DFT results

- 4H-carborundum, S_C, in its lowest form at each charge: DD-r2SCAN (remark: not checked against measurements) algebraically smallest eigenvalue of P_ij, the elastic dipole tensor, in the 0 charge state (positive if the crystal expands) 14.4 eV, middle principal value of the elastic dipole tensor P_ij at q = 0 (positive = expands the crystal) 15.0 eV, maximum eigenvalue of the elastic dipole tensor P_ij for q = 0 (positive = expansive) 19.8 eV
- baddeleyite-type hafnium(IV) oxide, Ir_i, in its lowest form at each charge: DD-r2SCAN (remark: the supercell may bias an open shell's anisotropy; not checked against measurements) algebraically smallest eigenvalue of P_ij, the elastic dipole tensor, in the +2 charge state with E_F at the valence-band edge (positive if the crystal expands) 4.2 eV, intermediate principal value of the elastic dipole tensor (positive = expansive) for charge state +2, Fermi level at the VBM 14.9 eV, maximum principal elastic dipole, charge +2, E_F − E_VBM = 0 (positive for expansion) 19.7 eV